Simulation summary

## initially clean buckled-dimer Si(100)-p(2×2) with 10.2 Cl atoms added per nm², one impact of a neutral 25 eV Ar atom, incident along the normal, on a line that passes 1.95 Å from Cl 1.1 Å below the top and 1.75 Å from Si 4.3 Å below the top, slab at 0 K
PBEsol on r2SCAN geometries results
remark: not checked against measurements; a longer run might end differently; one trajectory, not a mean
E(relaxed slab) + E(departed species at rest) − E(initial slab) − E(free projectile): 0.64 eV